Computed values

Compound; Space group; Method; Result
Zr2CdN; Cmcm; HSE; electronic DOS in a window of about ±0.2 eV centered on the Fermi energy 0.359 states/eV per atom
Ba3SrNi4O8; Imm2; r²SCAN; maximum distance from O to its first-shell neighbors 1.888 Å